Simulation summary

Task: estimate the r²SCAN result for a (0001)-oriented surface of NaCeSe$_2$ in No. 166.
Answer: surface energy 0.42 J/m2

Task: estimate the r2SCAN+rVV10 result for Pb$_2$CdBr$_6$ in No. 147.
Answer: bulk modulus 14 GPa

Task: estimate the RPBE result for the (001) surface of CuIn3As2Se2 in P-4m2.
Answer: ionization energy 5.67 eV

Q: What does HSE06 give for scheelite-type sodium dysprosium double tungstate in No. 82?
A: The volume is 12.7 Å³/atom.

Task: estimate the r2SCAN+U result for SrMn$_3$(PO$_4$)$_3$ in No. 74.
Answer: density 3.75 g/cm³ and energy above competing phases -13 meV/atom

Q: What does r2SCAN+rVV10 give for ZnNb12Se16 in P-1?
A: The bulk modulus is 83 GPa.

Q: What does HSE06 give for CaMn$_2$F$_6$ in No. 136?
A: The computed band gap is 5.20 eV.

Measurements on FeNbO4 (P2/c) find a highest zone-centre phonon of 818 cm⁻¹ (monoclinic, Ag, highest Raman-active mode, Raman spectroscopy).
Task: estimate the HSE06 result for monoclinic iron orthoniobate in No. 13.
Answer: strength of the strongest infrared line in HSE06 1746 km/mol per formula unit, strength per volume of all the infrared lines in HSE06 147.29 km/mol per Å³, share of the strongest infrared line in the strength of all, in HSE06 18 % and highest vibration at Γ, without the longitudinal shift, in HSE06 829 cm⁻¹

Q: What does a search for surface states (r2SCAN) give for BeSnP$_2$ in No. 122 (remark: may differ on a face or cut of like energy)?
A: The computed reach of empty surface states into the gap is 0.41 eV, the computed reach of filled surface states into the gap is 0.00 eV and the computed part of the gap that surface states fill is 0.41 eV.

Q: What does r²SCAN give for Ba$_2$CuSn$_3$ in No. 69?
A: The volume is 32.8 Å³/atom.

Q: What does r²SCAN give for Sc3Al2B2 in Cmmm?
A: The computed band gap is 0.00 eV.

Q: What does r²SCAN give for LaCoN$_3$ in No. 12?
A: The net magnetic moment is 0.00 μB/atom.